Computed values

With SevenNet-l3i5 (machine-learned potential), we obtain for PbZnSe2 [R-3m] a second-order elastic constant C11 of 65.17 GPa, a second-order elastic constant C12 of 59.19 GPa, a second-order elastic constant C13 of 45.79 GPa, a second-order elastic constant C33 of 105.6 GPa and a second-order elastic constant C44 of 16.07 GPa.